Calculated properties

compound & system & functional & remark & log10 of the forward rate constant in s⁻¹ (200 °C) & log10 of the forward rate constant in s⁻¹ (300 °C) & log10 of the forward rate constant in s⁻¹ (400 °C) & log10 of the backward rate constant in s⁻¹ (300 °C, per site at unit coverages) & log10 of the reaction probability per collision from the gas (300 °C, if the layer doesn't block it) \\
\hline
reaction H2* → 2 H* on Ru(0001) precovered with 1.3 dmpd per nm² & 1.59 nm² cell, dmpd: 2,4-dimethylpentadienyl & harmonic transition-state theory on rev-vdW-DF2 & this method missed its lab check on clean surfaces' barriers & 12.0 & 12.2 & 12.3 & 7.7 & 0.0 \\